| Compound | Space group | Method | Result |
|---|---|---|---|
| LaYPtGa | Amm2 | r2SCAN | absorption cross section per unit volume of a small sphere in water from 400 to 700 nm 23 μm²/μm³; absorption cross section per unit volume of a small sphere in water from 700 to 1350 nm 6.0 μm²/μm³ |
| ordered Ge₀.₃₁₂₅Si₀.₆₈₇₅ | #8 | r2SCAN | electron effective mass m* 0.33 m_0 |